Computed values

At the harmonic transition-state theory on rev-vdW-DF2 level, the reaction Co(Cp)* → Co(cyclo[CCHCHCHCH])* + H* on Co/Si-terminated CoSi(100) precovered with 13.7 Si per nm² (slab cell with a surface area of 1.17 nm²) (remark: this method missed its lab check on clean surfaces' barriers; the surface itself rearranges) shows a log10 k_b (s⁻¹ per site, unit coverages) at 300 °C of -4.2.